Computed values

PBE+D3(BJ) predicts that As substituting for S (next to 3 Mo) in TaMoS4 (space group P-6m2) (1 in 36) (remark: doubtful) has a D(E) averaged from about 0.4 eV below to about 0.4 eV above EF of 0.395 states/eV per atom.
DFT (PBEsol) gives AgCuIn4 (space group I422) a D(E) averaged from about 0.4 eV below to about 0.4 eV above EF of 0.369 states/eV per atom.
DFT (PBE) gives Ti2CN (space group P4/mmm) a D(E) averaged from about 0.4 eV below to about 0.4 eV above EF of 0.304 states/eV per atom.
DFT (r2SCAN) predicts that the point defect Si_P (next to 4 Nb and 2 Ta) in Ta2Nb2AsP3 (space group C2) (dopant: Si, 8.33%) has a D(E) averaged from about 0.4 eV below to about 0.4 eV above EF of 0.223 states/eV per atom.
DFT (PBEsol) predicts that the (11-20) facet of hexagonal FeTe (space group P63/mmc) (d_slab = 4.0 Å) has a D(E) averaged from about 0.4 eV below to about 0.4 eV above EF of 1.530 states/eV per atom, a spin polarisation in the vicinity of the Fermi level of -42.31 % and a maximum spin magnetic moment on a single atom of 1.523 μ_B.
AM05 gives a neutral Zn vacancy (next to 3 Al, 6 Pt and 4 Zn) in Pt3Zn3Al2 (space group Pm) (32-atom cell) a D(E) averaged from about 0.4 eV below to about 0.4 eV above EF of 0.308 states/eV per atom.
optB88-vdW gives SnMo3S8 (space group P-6m2) a D(E) averaged from about 0.4 eV below to about 0.4 eV above EF of 0.093 states/eV per atom.
DFT-LDA predicts that the point defect Ti_Mn in MnPtGa (space group P63/mmc) (dopant: Ti, 8.33%) has a D(E) averaged from about 0.4 eV below to about 0.4 eV above EF of 0.596 states/eV per atom, a spin polarisation in the vicinity of the Fermi level of -20.59 %, a net spin magnetic moment per cell of 33.93 μ_B and a maximum spin magnetic moment on a single atom of 3.049 μ_B.
DFT (PBE) gives the point defect Se_P in Ti2NP (space group R-3m) (dopant: Se, 14.3%) (remark: doubtful: the average over energy may be far from the value at the Fermi level itself, and can even change the other way) a D(E) averaged from about 0.4 eV below to about 0.4 eV above EF of 0.452 states/eV per atom.
DFT-LDA gives the point defect O_i^0 in AlB2-type TiB2 (space group P6/mmm) (24-site supercell) a D(E) averaged from about 0.4 eV below to about 0.4 eV above EF of 0.189 states/eV per atom.
DFT (r2SCAN) gives Cr3Si-type Nb3Sb a D(E) averaged from about 0.4 eV below to about 0.4 eV above EF of 0.537 states/eV per atom.
PBE+D3 predicts that the point defect Al_Au^0 in LaAuAl3 (space group I4mm) (25-site supercell) has a D(E) averaged from about 0.4 eV below to about 0.4 eV above EF of 0.275 states/eV per atom.
DFT-LDA gives the point defect V_Ni^0 (site 1 of 2) in RuNi2AgAl4 (space group P4/mmm) (32-site supercell) a D(E) averaged from about 0.4 eV below to about 0.4 eV above EF of 0.431 states/eV per atom.
DFT (PBE) gives the point defect Mn_Fe in Cr3Fe3Ir2 (space group P-6m2) (1 out of 9) (remark: doubtful) a D(E) averaged from about 0.4 eV below to about 0.4 eV above EF of 1.024 states/eV per atom.
rVV10 gives the point defect Bi_Ge (site 2 of 7) in Ge7C (space group P3m1) (dopant: Bi, 14.3%) a D(E) averaged from about 0.4 eV below to about 0.4 eV above EF of 0.352 states/eV per atom.
DFT (PBEsol) predicts that the point defect Sn_Co in LaCoO3 (space group R-3c) (1 out of 8) has a D(E) averaged from about 0.4 eV below to about 0.4 eV above EF of 0.469 states/eV per atom, a spin polarisation in the vicinity of the Fermi level of -61.25 %, a net spin magnetic moment per cell of 9.841 μ_B and a maximum spin magnetic moment on a single atom of 1.878 μ_B.
DFT (PBEsol) gives the point defect V_Ti^0 (site 2 of 4) in Ti8Si7Ge (space group P2/m) (32-site supercell) a D(E) averaged from about 0.4 eV below to about 0.4 eV above EF of 0.630 states/eV per atom.
LAK predicts that the point defect V_N^0 in CrN (space group I4/mmm) (32-site supercell) (remark: doubtful) has a D(E) averaged from about 0.4 eV below to about 0.4 eV above EF of 0.116 states/eV per atom and a spin polarisation in the vicinity of the Fermi level of -4.64 %.
AM05 gives B1 HfN a D(E) averaged from about 0.4 eV below to about 0.4 eV above EF of 0.302 states/eV per atom.
r²SCAN+rVV10 gives the point defect P_Te (site 2 of 4) in NbWTe4 (space group Cm) (1 out of 24) a D(E) averaged from about 0.4 eV below to about 0.4 eV above EF of 0.438 states/eV per atom.
r²SCAN+rVV10 predicts that W-site vanadium (next to 2 Re and 6 W) in W6Re (space group C2/m) (dopant: V, 4.17%) has a D(E) averaged from about 0.4 eV below to about 0.4 eV above EF of 0.550 states/eV per atom.
DFT (PBE) gives a neutral Ba vacancy in Ba2N (space group R-3m) (36-atom cell) a D(E) averaged from about 0.4 eV below to about 0.4 eV above EF of 0.465 states/eV per atom.
revTPSS predicts that the point defect Sb_Sn (site 3 of 4) in Pd4AuAgSn4 (space group Pm) (dopant: Sb, 25%) has a D(E) averaged from about 0.4 eV below to about 0.4 eV above EF of 0.312 states/eV per atom.
PBE+D3(BJ) gives Hf2TiSnS4Se4 (space group Cm) a D(E) averaged from about 0.4 eV below to about 0.4 eV above EF of 0.169 states/eV per atom and an enthalpy of mixing ΔH_mix from the Pm end members HfSnS2Se2 and HfTiS2Se2 of 16.67 meV atom⁻¹.